Formula	Space group	Theory	Result
orthorhombic YCoZn<sub>4</sub>	Pmma	r²SCAN	average atomic basin volume of yttrium from Bader analysis 16.1 Å³; average atomic basin volume of cobalt from Bader analysis 14.8 Å³; average atomic basin volume of zinc from Bader analysis 16.6 Å³
tetragonal CaLa<sub>2</sub>Cu	P4/mmm	r²SCAN	average atomic basin volume of calcium from Bader analysis 23.4 Å³; average atomic basin volume of lanthanum from Bader analysis 39.9 Å³; average atomic basin volume of copper from Bader analysis 29.1 Å³